Calculated properties

We ran r²SCAN+rVV10 on La₂SnS₄ (Cc) (remark: without LO-TO splitting) and found that its highest-frequency Γ mode without LO–TO splitting is 281 1/cm.

We ran DFT-r2SCAN on CsGe₃NbO₉ (R32) and found that its mass density is 3.64 g/cm^3, its decomposition energy ΔE_d (compound minus competing phases) is 9 meV/atom and its energy of cohesion is 5.31 eV per atom.